When a free-standing (100) nanofilm (thickness 1.16 nm) of TaP (I4_1md, #109) (7 monolayers) is calculated with RPBE on rescaled r2SCAN geometries, the largest atomic magnetic moment is 0.20 μB, the lowest atomic magnetic moment (negative if opposed to the largest) is -0.03 μB and the net sum of the atomic magnetic moments (per 28-atom cell) is 0.42 μB.
When intact adsorbed EtOH on amorphous SiO2 surface at a coverage of 4.1 OH per nm² (coverage = 0.69/nm2) is calculated with r2SCAN on r2SCAN+rVV10 geometries (remark: one small patch, and a learned potential made the glass; the surface is metastable, as it has a lower form), the shift of the vacuum level by the adsorbate (relative to the adsorbate-free surface) is -0.11 eV.
When Ti on Hf's site in HfSiO4 (I41/amd) (in its lowest form at each charge) is calculated with r²SCAN (remark: the supercell may bias an open shell's anisotropy; not checked against measurements), the slope of the formation energy with tensile biaxial strain in the (001) plane (charge -2, Fermi level at the valence band top) is -88 meV/%, the slope of the formation energy with tensile strain under uniaxial stress along [100] (charge -2, Fermi level at the valence band top, minimum over orientations) is -59 meV/% and the slope of the formation energy with tensile strain under uniaxial stress along [100] (charge -2, Fermi level at the valence band top, maximum over orientations) is -24 meV/%.
We ran r2SCAN+rVV10 on wurtzite GaN with In on 25% of the cation sites (stress-free, one quasi-random Ga36In12N48 cell) and found that its mean Born effective charge of Ga (perpendicular to c) is 2.68 e, its mean Born effective charge of Ga (along c) is 2.80 e, its mean Born effective charge of In (perpendicular to c) is 2.77 e, its mean Born effective charge of In (along c) is 2.96 e, its mean Born effective charge of N (perpendicular to c) is -2.70 e and its mean Born effective charge of N (along c) is -2.84 e.
When TiO2 in the rutile structure with Y on 2 of the Ti sites and 1 O site left vacant in 8 formula units ((110) film held at +2% biaxial epitaxial strain, most favorable configuration found, Imm2 (No. 44), ideal rutile coordinate system with a ≤ b) is calculated with GGA-PBEsol (remark: not checked against measurements; for one orientation of the dopants), the lattice constant a is 4.758 Å, the lattice constant b is 4.758 Å, the lattice constant c is 3.189 Å, the volume per formula unit is 36.00 Å³ and the largest deviation of a cell angle from 90° is 4.3 degrees.
We ran ωB97M-V/SMD//B3LYP-D4 on the Si–N bond-breaking reaction between OH⁻ and a cluster mimicking silicon nitride (Si(NH2)2F-NH2) under aqueous conditions (plus 3 explicit H2O, etchant conc. 1 M, proceeding associatively) (remark: this method missed its lab check) and found that its Gibbs energy of the reactant complex relative to the separated reactants (25 °C) is 31.5 kJ/mol, its Gibbs energy of the first transition state relative to the separated reactants (Si-O forms and H transfer, 25 °C) is 63.8 kJ/mol, its Gibbs energy of the first intermediate relative to the separated reactants (adduct, 25 °C) is 3.3 kJ/mol, its Gibbs energy of the second transition state relative to the separated reactants (H transfer, 25 °C) is 11.4 kJ/mol, its Gibbs energy of the second intermediate relative to the separated reactants (adduct, 25 °C) is -3.0 kJ/mol and its Gibbs energy of the third intermediate relative to the separated reactants (adduct, 25 °C) is -4.7 kJ/mol.
When the point defect N_i in beta-Si3N4 (P6_3/m, #176) (charge -2, spin 1/2, about C1 symmetry, nucleus: Si with 5 N at 1.75 to 1.89 Å, 1.83 Å from the atom with the most spin) is calculated with PBEsol on HSE06 geometries (remark: this charge is never the stable one; the isotropic part lacks core polarization), the isotropic ²⁹Si hyperfine coupling a is 3.76 MHz and the axial ²⁹Si hyperfine coupling b (A∥ = a + 2b) is -2.62 MHz.
We ran LC-ωPBE-D3(BJ)/SMD//B3LYP-D4 on B-O cleavage by aqueous OH⁻ etchant in a BF2-OSi(OH)3 cluster model of BSG (borosilicate glass) (plus 3 explicit H2O, etchant conc. 1 M, proceeding associatively) (remark: this method missed its lab check; rough, as its top isn't a saddle) and found that its Gibbs energy barrier at 25 °C (largest rise from the reactants or any minimum reached first) is 97.1 kJ/mol and its log10 of the Eyring rate per bond in s⁻¹ (25 °C, 1 mol/L of etchant) is -4.2.